With r2SCAN, we obtain for tetragonal BaCl2 (barium chloride) [#141] an electronic part of the relative permittivity at the r²SCAN level of 2.25. Calculations on CaAl2F8 [P21/m] with r2SCAN yield a shear modulus G of 54.9 GPa and a Young's modulus of elasticity of 128 GPa. With r2SCAN+rVV10, we obtain for Mg3O2(TeO3) [P-1] a mean atomic volume of 11.6 Å³ per atom. Calculations on tetragonal CuInAlTe4 (copper indium aluminum telluride) [#129] with r2SCAN+rVV10 yield a mass density of 6.30 g/cm³, a decomposition energy ΔEd (compound minus competing phases) of 164 meV/atom, a cohesive energy (E_coh) of 3.15 eV per atom and a N(EF) of 0.27 per eV per atom. Calculations on tetragonal Co-Pd compound Co4Pd5 [#139] with r2SCAN yield a mass density of 10.61 g/cm³, a decomposition energy ΔEd (compound minus competing phases) of 58 meV/atom, a cohesive energy (E_coh) of 4.34 eV per atom and a N(EF) of 0.64 per eV per atom. Calculations on trigonal B4CN4 [#164] with r2SCAN+rVV10 yield a compression modulus of 147 GPa. Calculations on Sr2Th4H13 [P4mm] with r2SCAN yield a calculated energy band gap of 0.00 eV. Calculations on MoMn3As3 [C2/m] with r2SCAN+rVV10 yield a formation enthalpy of -0.37 eV per atom. With r2SCAN+U, we obtain for orthorhombic Sr7Cu4Tc6O21 (strontium copper technetium oxide) [#69] a mean atomic volume of 13.7 Å³ per atom. With r2SCAN, we obtain for the (01-18) surface of rhombohedral Li2Sc3AsS4 [#166] an electron work function of 4.72 eV. Calculations on the (0001) surface of trigonal Lu2SiBr2 [#164] with r2SCAN+D4 yield a surface energy γ of 0.08 J/m2. Calculations on rhombohedral Ni3TlBiS2 (nickel thallium bismuth sulfide) [#166] with r2SCAN (remark: the magnetic order is undecided) yield a largest local moment of 0.10 μ_B, a μ_0M_s of 0.03 T, a modulus of the electron spin polarization P(EF) of 44 % and an energetic preference for ferromagnetism over the lowest-lying alternative ordering of 0.5 meV per magnetic atom. Calculations on rhombohedral TlBiTe2 (thallium bismuth telluride) [#166] (carriers: electrons) with HSE06 with spin-orbit coupling where it matters, at 300 K yield a density of states effective mass for electrons mde with the HSE06 hybrid functional of 0.21 m0. With r2SCAN, we obtain for trigonal Li4NbV2Mo5N12 [#150] a net spin moment of 0.05 μB/atom. With r2SCAN, we obtain for the (111) surface of cubic Ba3SrMg2Ir2O12 [#224] a surface energy γ of 1.25 J/m2. Calculations on monoclinic Cr2Ti3SiO10 [#5] with HSE06 yield a mean atomic volume of 11.7 Å³ per atom.